DFT results

r²SCAN+SOC gives a (11-20) slab of AlPt<sub>2</sub>Ba<sub>2</sub> (R-3m) (8.7 Å film) a near-Fermi-level density of states (DOS, window half-width ≈ 0.2 eV) of 0.695 states/eV per atom.

PBEsol+DMFT predicts that a (001) slab of V<sub>2</sub>TaGe<sub>6</sub> (C222) (13.2 Å film) has a theoretical energy gap of 0.0 eV.

r2SCAN predicts that a neutral Ir<sub>Te</sub> center in IrZr<sub>6</sub>Te<sub>2</sub> (P31m) (27-atom cell, from the pure elements) has a formation energy of 1.0 eV.

r2SCAN gives a neutral V<sub>Cu</sub> center in bandylite (H<sub>4</sub>CuBO<sub>4</sub>Cl) (44-atom cell) a cell spin magnetic moment of 5 μB and a maximum local spin moment of 0.995 μB.